[r2SCAN+rVV10] β-Si3N4(0001) with 6.0 NH2 and 6.0 NH per nm², gain peak (mostly the bend of NH bonded to two Si; the 2nd highest in wavenumber of 3 such) in the infrared difference spectrum (after less before, reacting groups only, field normal to the surface, 20 cm-1 line width) of the step N-H* + SiH2I2 → N-SiH2I* + HI, 1.5 nm² cell (remark: such values missed their lab check in r2SCAN+rVV10; the product may have lower forms): harmonic vibrational wavenumber ν̃ = 1205 1/cm
[rev-vdW-DF2] Ge(100)-(2×1), with one H on each dimer atom, band of the bend of GeH bonded to three Ge (16 modes per cell), 1.3 nm² cell: intensity-weighted mean harmonic frequency = 520 1/cm
[r2SCAN+rVV10] Ru(0001) with no preadsorbed species, band of the C-H stretch of CH3 bonded to N (the highest in wavenumber of 5 such; one mode per cell) at the reacting site after the step Hf(NMe2)4 → Hf(NMe2)3* + NMe2*, 1.0 nm² cell (remark: such values missed their lab check in r2SCAN+rVV10; the product may have lower forms): harmonic vibrational wavenumber ν̃ = 3104 1/cm, anharmonic vibrational frequency in the Morse approximation = 2973 1/cm, harmonic wavenumber with deuterium substituted for hydrogen = 2292 1/cm
[HSE06 at r2SCAN's lattice] 4H-SiC (space group P63mc), P on C's site next to interstitial H, 4H polytype, charge 0, Cs symmetry, local vibrational mode: the highest of 3, mainly a stretch of Si-H: ω_harm = 2020 1/cm
[DFT (r2SCAN)] diamond cubic Si (space group Fd3̄m), substitutional As impurity complexed with a C interstitial defect, charge +1, C1 symmetry, local vibrational mode: the 2nd highest of 2, mainly a stretch of Si-C: ω_harm = 918 1/cm, harmonic frequency calculated in the 64-atom host supercell with one k-point = 922 1/cm, ω_harm (¹²C → ¹³C at the defect's C) = 892 1/cm, harmonic vibrational frequency with silicon-30 substituted for silicon-28 at a site 1.74 Å from the defect's carbon atom = 911 1/cm
[r2SCAN+rVV10] α-cristobalite SiO₂(101) at a coverage of 4.9 NH₂ nm⁻², loss peak (mostly the antisymmetric N-H stretch of weakly hydrogen-bonded NH2 bonded to Si; the lower in wavenumber of 2 such) in the infrared difference spectrum (after less before, reacting groups only, field normal to the surface, 20 cm-1 line width) of the step N-H* + HfCl4 → N-HfCl3* + HCl, 1.6 nm² cell (remark: such values missed their lab check in r2SCAN+rVV10; one of several forms of this termination; the product may have lower forms): harmonic vibrational wavenumber ν̃ = 3575 1/cm
[DFT (r2SCAN)] wurtzite ZnO, Al on the Zn site complexed with N on the O site, charge 0, Cs symmetry, local vibrational mode: the highest of 9, shared by the defect's Al and N (remark: its lab check passed, but had no case like this): ω_harm = 802 1/cm, harmonic vibrational frequency with the defect's ¹⁴N replaced by ¹⁵N = 783 1/cm
[r2SCAN+rVV10] hydroxylated m-HfO₂(1̄11) surface (OH coverage: 2.3 nm⁻² terminal, 2.3 nm⁻² bridging), gain peak (mostly the O-H stretch of weakly hydrogen-bonded OH bonded to two Hf) in the infrared difference spectrum (after less before, reacting groups only, field normal to the surface, 20 cm-1 line width) of the step O-H* + HfI4 → O-HfI3* + HI, 1.3 nm² cell (remark: such values missed their lab check in r2SCAN+rVV10; the product may have lower forms): harmonic vibrational wavenumber ν̃ = 3609 1/cm
[RPBE at r2SCAN's lattice] zinc-blende SiGe (space group F-43m), B on Si's site next to a vacancy of Si, an ordered alloy, charge -1, Cs symmetry, local vibrational mode: the highest of 3, mainly a stretch of Ge-B (remark: another spin is lower in r2SCAN): harmonic frequency calculated in the 64-atom host supercell with one k-point = 560 1/cm
[ωB97X-D3(BJ)] gaseous SFBr, name: bromofluorosulfur: harmonic frequency ω_1 (of 3 modes, lowest first) = 241 1/cm, harmonic frequency ω_2 (of 3 modes, lowest first) = 468 1/cm, harmonic frequency ω_3 (of 3 modes, lowest first) = 816 1/cm
[RPBE at r2SCAN's lattice] alpha-Al2O3 (space group R-3c), C on Al's site next to interstitial H, charge +2, C1 symmetry, local vibrational mode: the 2nd highest of 6 (remark: its lab check passed, but had no case like this; may depend on the cell's size and k-points): ω_harm = 1461 1/cm
[rev-vdW-DF2] amorphous InGaZnO₄ with 6.9 OH/nm², band of the O-H stretch of hydrogen-bonded OH bonded to Ga and In (one mode per cell), 1.2 nm² cell (remark: such values missed their lab check in r2SCAN+rVV10; one small patch, and a learned potential made the glass): harmonic vibrational wavenumber ν̃ = 3220 1/cm
[ωB97X-D3(BJ)] gaseous AsH3⁺, doublet, cation of: arsine: harmonic frequency ω_1 (of 6 modes, lowest first) = 722 1/cm, harmonic frequency ω_2 (of 6 modes, lowest first) = 943 1/cm, harmonic frequency ω_3 (of 6 modes, lowest first) = 943 1/cm, harmonic frequency ω_4 (of 6 modes, lowest first) = 2340 1/cm, harmonic frequency ω_5 (of 6 modes, lowest first) = 2397 1/cm, harmonic frequency ω_6 (of 6 modes, lowest first) = 2397 1/cm
[ωB97X-D3(BJ)] gaseous Nb(SH)⁺, quartet, cation of: (sulfanyl)niobium: harmonic frequency ω_1 (of 3 modes, lowest first) = 441 1/cm, harmonic frequency ω_2 (of 3 modes, lowest first) = 497 1/cm, harmonic frequency ω_3 (of 3 modes, lowest first) = 2672 1/cm
[ωB97X-D3(BJ)] gaseous MoSCl⁻, quintet, anion of: chlorosulfidomolybdenum: harmonic frequency ω_1 (of 3 modes, lowest first) = 75 1/cm, harmonic frequency ω_2 (of 3 modes, lowest first) = 317 1/cm, harmonic frequency ω_3 (of 3 modes, lowest first) = 492 1/cm